Simulation summary

When Se on Si's site next to interstitial Cl in diamond cubic Si (space group Fd-3m) (net spin 0 μB at charge +1 and 1 μB at charge 0) is calculated with HISS (remark: it has rearranged away from the named sites; depends on the cell's size; such barriers missed their lab check, and real ones can be far lower), the Marcus barrier for conduction-band electron capture by the +1 charge state is 0.03 eV.
When the H(i)-O(i) complex in monoclinic hafnium dioxide (net spin moment: 1 μB for charge -2, 0 μB for charge -3, metastable defect configuration for charge -3) is calculated with DD-r²SCAN (remark: one charge is never the lowest (negative U); the pair isn't bound at some charges; the carrier changes its orbital on the way; one vibration describes it poorly; from an extrapolated curve; such barriers missed their lab check, and real ones can be far lower), the Marcus barrier for conduction-band electron capture by the -2 charge state is 0.04 eV.
We ran DD-r²SCAN on a N(O) center in hexagonal lanthanum(III) oxide (net spin moment: 0 μB for charge +1, 1 μB for charge 0, metastable defect configuration for charge +1) (remark: one charge is never the lowest (negative U); a lower electronic state was found; the carrier changes its orbital on the way; one vibration describes it poorly; the host also self-traps holes; such barriers missed their lab check, and real ones can be far lower) and found that its Marcus barrier for hole capture in charge state 0 is 0.13 eV.